Calculations on rhombohedral perovskite BiAlO3 with PBE yield a ΔHf of -2.03 eV per atom.